Calculated properties

[DFT (r2SCAN)] marcasite chromium diantimonide: sunlight absorbed by an opaque piece = 47 %, daylight through a 10 nm film = 18 %, width of hyperbolic range = 0.00 eV, mean interband ε2 from 800 to 2500 nm = 21
[r2SCAN+rVV10] hexagonal La2Os2Cl (space group P63/mmc): states at the Fermi level per eV per atom of its element (La 5d) = 0.49, states at the Fermi level per eV per atom of its element (La 4f) = 0.082, states at the Fermi level per eV per atom of its element (Os 5d) = 0.83, states at the Fermi level per eV per atom of its element (Cl 3p) = 0.018